Simulation summary

When the cobalt nickel silicide Co<sub>3</sub>NiSi<sub>8</sub> [R-3m, rhombohedral] (+1% biaxial strain parallel to (0001)) is calculated with GGA-PBE, the lattice strain Δd/d<sub>0</sub> of the (0001) planes is -0.723 %.